First-principles data

## Sn [P63/mmc, hexagonal]
WC results
remark: doubtful: it includes the strain energy of another functional's geometry
relative energy (diamond lattice taken as zero): 6.62 meV atom⁻¹

## R8 Si [R-3]
DFT (PBE) results
relative energy (diamond lattice taken as zero): 159.9 meV atom⁻¹

## Ge-III
r2SCAN meta-GGA results
relative energy (diamond lattice taken as zero): 178.7 meV atom⁻¹